Crystal, Space group, Functional, Elastic shear modulus [GPa], Young modulus [GPa], experiment
orthorhombic CsSm₂CuSe₄, "Cmcm, no. 63", r²SCAN, 26, 67, -
calcium ferrite-type CaAl2O4, Pnma, r²SCAN, 137, 337, -
RbVO3, Pbcm, r2SCAN+U, 14, 35, -
cubic PbCl₂, "Fm3̄m, no. 225", r2SCAN+rVV10, 13, 36, "PbCl2 (orthorhombic, Pnma): shear modulus 10.24 GPa (single crystal, 298 K, isotropic Hill average from single-crystal elastic constants, Brillouin scattering)"